Calculated properties

Task: estimate the r2SCAN result for O segregated at the Σ5 (310)[001] symmetric tilt grain boundary in fcc Al (one solute atom per 1.01 nm²) (remark: not checked against measurements).
Answer: free-surface segregation energy from an interstitial site in bulk Al (negative if bound) (solute at its most stable site on either fracture surface) -0.53 eV